{"compound": "Rh2RuZn", "space_group": "P4/mmm", "method": "mBEEF", "formation energy [eV atom⁻¹]": -0.16}
{"compound": "As3GaIn3P", "space_group": "R3m", "method": "GGA-PBEsol", "formation energy [eV atom⁻¹]": -0.19}
{"compound": "CdGeNa2Se4", "space_group": "I-42m", "method": "PET-OMat-S (machine-learned potential)", "formation energy [eV atom⁻¹]": -0.71}
{"compound": "V6CuPd", "space_group": "Pm-3", "method": "HSE", "formation energy [eV atom⁻¹]": -0.04}
{"compound": "Al4AsN2P", "space_group": "I-42m", "method": "SevenNet-l3i5 (machine-learned potential)", "formation energy [eV atom⁻¹]": -0.72}
{"compound": "BaHfBi2", "space_group": "R-3m", "method": "r²SCAN", "formation energy [eV atom⁻¹]": -0.67}
{"compound": "As4Au4CaSr3", "space_group": "C2/m", "method": "LDA", "remark": "doubtful: it includes the strain energy of another functional's geometry", "formation energy [eV atom⁻¹]": -0.93}
{"compound": "GaO4V", "space_group": "F-43m", "method": "HSE", "formation energy [eV atom⁻¹]": -2.23}
{"compound": "ZnTiO3", "space_group": "Cmc21", "method": "SOGGA", "formation energy [eV atom⁻¹]": -2.37, "experiment": "ZnTiO3 (R-3): formation enthalpy -309.1 kcal/mol (298 K)"}
{"compound": "O12Sc6W", "space_group": "R-3", "method": "vdW-DF2", "formation energy [eV atom⁻¹]": -3.66, "experiment": "formation enthalpy -6577.2 kJ/mol"}
{"compound": "AlHf2Zr", "space_group": "P4/mmm", "method": "MACE-MPA-0 (machine-learned potential)", "formation energy [eV atom⁻¹]": -0.26}
{"compound": "Fe2OSe3Zn2", "space_group": "C222", "method": "r²SCAN", "formation energy [eV atom⁻¹]": -0.66}
{"compound": "Ag4In3Sn", "space_group": "P-6m2", "method": "PET-OMat-S (machine-learned potential)", "formation energy [eV atom⁻¹]": 0.04}
{"compound": "HfS4Ti", "space_group": "P-6m2", "method": "rVV10", "formation energy [eV atom⁻¹]": -1.36}
{"compound": "Al6ScZr2", "space_group": "P6/mmm", "method": "AM05", "remark": "doubtful: it includes the strain energy of another functional's geometry", "formation energy [eV atom⁻¹]": -0.46}
{"compound": "Al8Sc3Y", "space_group": "P3m1", "method": "vdW-DF-C09", "remark": "doubtful: it includes the strain energy of another functional's geometry", "formation energy [eV atom⁻¹]": -0.51}
{"compound": "KNa3O10S4", "space_group": "Pm", "method": "GGA-PBEsol", "formation energy [eV atom⁻¹]": -1.58}
{"compound": "La6P2S3Se", "space_group": "C2", "method": "r²SCAN", "formation energy [eV atom⁻¹]": -2.26}
{"compound": "AsHInRb", "space_group": "P3m1", "method": "HSE", "formation energy [eV atom⁻¹]": -0.39}
{"compound": "MoN6Zr5", "space_group": "P-3m1", "method": "r²SCAN", "formation energy [eV atom⁻¹]": -1.64}
{"compound": "NaKHgTe", "space_group": "F-43m", "method": "r²SCAN", "formation energy [eV atom⁻¹]": -0.83}
{"compound": "AgCu2", "space_group": "P-3m1", "method": "MS-PBEl", "formation energy [eV atom⁻¹]": 0.13}
{"compound": "Mn3Pb", "space_group": "Fm-3m", "method": "LDA", "remark": "not the ground state; doubtful: it includes the strain energy of another functional's geometry", "formation energy [eV atom⁻¹]": 0.76}
{"compound": "Pb3S2Se2Sn", "space_group": "R-3m", "method": "r²SCAN", "formation energy [eV atom⁻¹]": -0.61}